First-principles data

At the r²SCAN level, Ca2LaV2O7 (Cmc21) shows a density of 4.98 g/cm³, an energy above competing phases of 9 meV/atom, a cohesive energy of 6.28 eV/atom and a states at Fermi level of 0.14 per eV per atom.
At the r²SCAN level, HfTi2N3 (P63/mmc) shows a density of 8.59 g/cm³, an energy above competing phases of 45 meV/atom, a cohesive energy of 6.91 eV/atom and a states at Fermi level of 0.39 per eV per atom.
At the r²SCAN level, Cu8F48GdLiSb6 (R-3, #148) shows a density of 4.42 g/cm³, an energy above competing phases of 67 meV/atom and a cohesive energy of 3.79 eV/atom.
According to r²SCAN, 4H-BaMnO3 has a density of 6.30 g/cm³, an energy above competing phases of 13 meV/atom and a cohesive energy of 5.35 eV/atom. When BaMnO3 (β, hexagonal, P63/mmc) is measured, the density is 6.07 g/cm³ (pycnometry).
At the r²SCAN level, CsIr12Sc4Sn2Zn2 (P4/mmm, #123) shows a density of 13.04 g/cm³, an energy above competing phases of 78 meV/atom, a cohesive energy of 5.86 eV/atom and a states at Fermi level of 0.61 per eV per atom.
According to r2SCAN+rVV10, BeGeO6Te (P4_2nm, #102) has a density of 6.06 g/cm³, an energy above competing phases of 76 meV/atom and a cohesive energy of 4.76 eV/atom.
According to r²SCAN, CaZr35 (P-6m2) has a density of 6.29 g/cm³, an energy above competing phases of 42 meV/atom, a cohesive energy of 5.55 eV/atom and a states at Fermi level of 0.72 per eV per atom.
At the r²SCAN level, AsPRu (P2_12_12_1, #19) shows a density of 7.30 g/cm³, an energy above competing phases of 17 meV/atom and a cohesive energy of 4.74 eV/atom. In the lab, AsPRu (loellingite, Pnnm) shows a density of 7.41 g/cm³ (298 K).
At the r2SCAN+rVV10 level, Cd3HgSe2Te2 (Pmn2_1, #31) shows a density of 6.27 g/cm³, an energy above competing phases of 32 meV/atom and a cohesive energy of 2.39 eV/atom.
At the r2SCAN+rVV10 level, B3CHgK2N2 (C2, #5) shows a density of 3.36 g/cm³, an energy above competing phases of 54 meV/atom, a cohesive energy of 5.03 eV/atom and a states at Fermi level of 0.29 per eV per atom.
According to HSE06, Cd7Hg8O16Pd (P2_1/c, #14) has a density of 8.67 g/cm³ and an energy above competing phases of 35 meV/atom.
According to r²SCAN, Ca7Bi2SiO6 (Ccce) has a density of 4.58 g/cm³, an energy above competing phases of 80 meV/atom and a cohesive energy of 5.09 eV/atom.